Computed values

Within optB86b-vdW, cubic PdSe$_{2}$ is found to have a mean density of states in a window of roughly ±0.4 eV centred on E$_{F}$ of 0.566 states/eV per atom.
Within DFT-PBEsol, the (10-10) surface plane of hexagonal Te1 Zn1 (P6$_{3}$mc) (5.0 Å thick film) is found to have a calculated E$_{gap}$ of 0.21 eV. In experiments on bulk Te1 Zn1 (cubic, F-43m), the band gap is 2.28 eV (300 K, direct).
wurtzite SnC (P63mc) was studied in DFT-PBEsol, where its cell length a equals 3.554 Å, its c-axis lattice parameter equals 5.818 Å, its density equals 6.823 g/cm3, its mean nearest-neighbour distance equals 2.176 Å and its mean separation ⟨d⟩ between tin and its 4 closest neighbors equals 2.178 Å.
A neutral Se-on-Te antisite (site 1 of 2) in a sheet of Hf4SeS3Te4 (36-atom cell, from the pure elements) was studied in MACE-MPA-0 (machine-learned potential), where its formation energy E$_{f}$ equals -0.70 eV.
A (111) film of Cu3Ni (about 8 Å thick) was studied in DFT-PBEsol, where its calculated E$_{gap}$ equals 0.00 eV.
Within PET-OMat-S (machine-learned potential), neutral antisite Al on the P sublattice (next to 1 Al and 3 Ga) in rhombohedral Al1 Ga1 P2 (R3m) (28-atom supercell, elemental reference states) is found to have a formation energy E$_{f}$ of 3.19 eV.
Within DFT (r2SCAN), neutral antisite In on the Sb sublattice (site 3 of 4) in monoclinic Al2 Ga3 In1 Sb6 (Cm) (36-atom supercell, elemental reference states) is found to have a formation energy E$_{f}$ of 1.79 eV.
The (001) surface plane of tetragonal O4 Ti1 Zr1 (I4$_{1}$/a) (7.8 Å thick film) was studied in SevenNet-0 (machine-learned potential), where its E$_{surf}$ equals 0.77 J/m².
t-ZrO$_{2}$ was studied in DFT-PBE, where its one-third of the trace of the high-frequency dielectric tensor equals 5.486, its long-wavelength index of refraction (isotropic average) equals 2.342 and its double refraction (n$_{e}$ − n$_{o}$) equals -0.158. When ZrO2 (P42/nmc) is measured, the electronic permittivity is 4.9 (tetragonal, orientation average). When ZrO2 (baddeleyite, P21/c) is measured, the size of the birefringence is 0.07 (greatest minus least index). When ZrO2 (tetragonal, P42/nmc) is measured, the refractive index is 2.05 (film, visible region, approximate).
Within DFT-PBE, MgZn2Cd3O6 (Cm) is found to have a cell volume per atom of 14.4 Å^3/atom.
The (0001) surface plane of beta-Sn$_{3}$N$_{4}$ (5.2 Å thick film) was studied in DFT-PBEsol, where its E$_{surf}$ equals 1.73 J/m².
Within PW91, a neutral missing Co atom (6-fold site) in tetragonal Co3 O4 (I4$_{1}$/amd) (28-atom supercell) (remark: doubtful: the moment doesn't fit the electron count, so bands are partly filled on this k-mesh) is found to have a net spin magnetisation per cell of 12.61 μB and a maximum spin magnetic moment on a single atom of 2.345 μB.
monoclinic As2 In5 P3 (Cm) was studied in PBEsol+D3(BJ), where its calculated E$_{LUMO}$ − E$_{HOMO}$ equals 0.195 eV.
monoclinic As4 Ga1 In5 Sb2 (Pm) was studied in MACE-MPA-0 (machine-learned potential), where its cell volume per atom equals 30.7 Å^3/atom.
Within PET-OMat-S (machine-learned potential), the neutral I self-interstitial in monoclinic I1 Li1 O1 Pb1 (C2/m) (24-atom supercell, elemental reference states) is found to have a formation energy E$_{f}$ of 0.82 eV.
Within WC, the (11-20) surface plane of hexagonal Cu1 Sb1 Sr1 (P6$_{3}$/mmc) (4.5 Å thick film) is found to have a VBM depth below vacuum of 3.66 eV.